First-principles data

When V_O–S complex near the a-HfO2/a-SiO2 interface (in the amorphous HfO2, 0.3 Å away from interface 1) is calculated with TASK (remark: one site in one model; a metastable level in HSE06; the glass itself may hold the carrier; the same calculation in HSE06 missed its lab check), the ε(+1/0) − E_VBM, a-HfO2 is 0.13 eV.
When an O vacancy with added H near the interface of amorphous HfO2 on amorphous Al2O3 (0.9 Å into the amorphous HfO2 from interface 1) is calculated with HISS (remark: one site in one model; a metastable level in HSE06; the passivant doesn't stay bonded at the defect; includes a wider rearrangement of the stack; the same calculation in HSE06 missed its lab check), the ε(+2/+1) − E_VBM, a-HfO2 is 1.86 eV.